compound & space group & system & theory & remark & result & lab value \\
\hline
cubic intermetallic MgNbRuAl & F$\bar{4}$3m, #216 & Ru$_{\mathrm{Al}}^{0}$, 32-atom cell & SOGGA11-X & - & cell spin magnetic moment 5 Bohr magnetons; maximum local spin moment 2.511 Bohr magnetons & - \\
monoclinic HgS$_7$TeZn$_7$ & Pm, #6 & In$_{\mathrm{Zn}}$ (site 7 of 7), 1 in 14 & DFT-LDA & doubtful: it includes the strain energy of another functional's geometry & ΔE$_{sub}$ 1.73 eV & - \\
tetragonal intermetallic LiBaBi & P4/nmm, #129 & - & HSE & - & a 5.027 angstrom; unit-cell edge length c 7.712 angstrom; D$_{calc}$ 6.020 g cm⁻³; ⟨d$_{NN}$⟩ 3.156 angstrom; average distance between Bi and its 4 nearest neighbours 2.994 angstrom & - \\
monoclinic Ca$_3$Ag$_2$F$_8$ (calcium silver fluoride) & P2/m, #10 & (001) face, 9.6 Å film & r2SCAN+D3(BJ)-ATM & - & electron affinity (EA) 3.42 eV & - \\
monoclinic Sr$_4$Cd$_2$BiSb$_3$ (strontium cadmium bismuth antimonide) & Cm, #8 & - & vdW-DF-cx & doubtful: it includes the strain energy of another functional's geometry & formation energy from the elements -0.89 eV per atom & - \\
Bi2O2Se & C2/c & (100) surface, 4.1 Å film & r2SCAN+D4 & - & VBM depth below vacuum 4.72 eV & Bi2O2Se (I4/mmm): ionisation energy = 5.1 eV (n-type, valence band level) \\
orthorhombic intermetallic BaPtAl$_2$(001) & Cmcm, #63 & 11.0 Å film & HSE12s & - & vacuum work function 3.33 eV & - \\
rhombohedral Ti$_4$Bi$_3$Sb (titanium bismuth antimonide) & R3, #146 & - & HSE & - & average volume per atom 20.7 A^3/atom & - \\